Calculated properties

BaCaPd2As2 (space group P-3m1, no. 164) was studied in r²SCAN, where its wavelength (dip in reflectance) equals 510 nm and its reflectance (dip in reflectance) equals 29 %. ScMg2Pt3 (space group P4/mmm, no. 123) was studied in r²SCAN, where its quadrupole coupling size (Mg) equals 2.18 MHz and its highest NQR line (Mg) equals 0.654 MHz. Within r²SCAN, Sc2MnGeC (space group P4/mmm, no. 123) is found to have an elastic constant (C11) of 249 GPa, an elastic constant (C12) of 40.4 GPa, an elastic constant (C13) of 40.0 GPa, an elastic constant (C33) of 242 GPa, an elastic constant (C44) of 73.9 GPa and an elastic constant (C66) of 72.5 GPa. Ca2MgZn3Si4 (space group P-4m2, no. 115) was studied in r²SCAN, where its field gradient Vzz (Ca) equals 1.17 ×10²¹ V/m², its field gradient's asymmetry (Ca) equals 0.43, its quadrupole coupling size (Ca) equals 1.15 MHz, its highest NQR line (Ca) equals 0.242 MHz, its field gradient Vzz (Mg) equals -0.89 ×10²¹ V/m² and its field gradient's asymmetry (Mg) equals 0.00. Within r²SCAN, low-temperature La2WO6 is found to have an electrons per atom (filled shells, O 2p) of 4.8 and a band centre from the valence band top (filled shells, O 2p) of -1.95 eV. Within r²SCAN, AlCr2VS6 (space group R3) is found to have an energy above hull of 49 meV/atom, a cohesive energy of 4.40 eV/atom and a density of 3.60 g/cm³. Within r²SCAN, La4AuAl3 (space group P4/mmm, no. 123) is found to have a unscreened plasma energy of free electrons of 3.22 eV, a least unscreened plasma energy over polarisations of 3.15 eV, a lowest plasmon of 11.84 eV, a plasmonic quality −ε1/ε2 at 633 nm of 0.30, a sunlight absorbed by an opaque piece of 38 % and a daylight through a 10 nm film of 20 %. Within HSE06, Ce2AgP2N (space group C2/m, no. 12) is found to have a calculated band gap of 0.00 eV. NiZrSnS3 (space group Cmcm, no. 63) was studied in r2SCAN+rVV10, where its mean Bader basin volume (Ni) equals 11.6 Å³, its mean Bader basin volume (Zr) equals 12.3 Å³, its mean Bader basin volume (Sn) equals 22.8 Å³ and its mean Bader basin volume (S) equals 23.3 Å³. Within r²SCAN, LaNi2B2 (space group C2/c, no. 15) is found to have a resistivity times mean free path along worst axis of 20.0 ×10⁻¹⁶ Ω m². Within r²SCAN, Na6AuF12 (space group P-1, no. 2) is found to have a formation energy of -2.19 eV/atom. ordered InSb0.5P0.5 (space group Cm, no. 8) was studied in r2SCAN+rVV10, where its shear modulus equals 27.2 GPa, its Young's modulus equals 70.3 GPa, its Poisson ratio equals 0.29, its density equals 5.34 g/cm³, its hydrostatic bulk modulus equals 56.3 GPa and its universal anisotropy index equals 0.64. LaAu2Bi (space group P63/mmc, no. 194) was studied in r2SCAN+rVV10, where its colour CIELAB (L*) equals 75, its colour CIELAB (a*) equals 6, its colour CIELAB (b*) equals -1 and its colour CIELAB (C*) equals 6. Zn3(AsO4)2 (space group P21/c, no. 14) was studied in r²SCAN, where its elastic constant (C46) equals -0.5 GPa. Within r²SCAN, ScPtSi (space group Pnma, no. 62) is found to have a mean Bader basin volume (Sc) of 10.5 Å³, a mean Bader basin volume (Pt) of 25.0 Å³ and a mean Bader basin volume (Si) of 14.1 Å³. Within r2SCAN+U+rVV10, Cs2SrMnBr6 (space group P-3m1, no. 164) is found to have a field gradient Vzz (Cs) of 3.17 ×10²¹ V/m², a field gradient's asymmetry (Cs) of 0.00, a quadrupole coupling size (Cs) of 0.263 MHz, a highest NQR line (Cs) of 0.056 MHz, a field gradient Vzz (Sr) of -4.14 ×10²¹ V/m² and a field gradient's asymmetry (Sr) of 0.00.